We ran PBEsol on HSE06 geometries on F on O's site next to F on O's site in HfO2 (Pca21) (charge -1, spin 1/2, on the O site with 3 Hf at a mean 2.10 Å and the O site with 4 Hf at a mean 2.18 Å, about C1 symmetry, nucleus: Hf with 6 O at 2.13 to 2.23 Å and 1 F at 2.30 Å, 3.31 Å from the atom with the most spin) (remark: hardly checked against measurements for such a metal; this charge is never the stable one; the electron may be partly the host's own; the orbital term is left out, and may be large; the isotropic part lacks core polarization) and found that its isotropic component of the ¹⁷⁷Hf hyperfine tensor is -13.9 MHz and its axial part (A∥ − A_iso)/2 of the ¹⁷⁷Hf hyperfine tensor is 2.75 MHz.